Simulation summary

CoRhO3 in R-3 by evGW0 from r2SCAN -> minimum direct band gap (evGW0) 1.78 eV
La2PO2 in P-1 by evGW0 from PBE -> minimum direct band gap (evGW0) 1.69 eV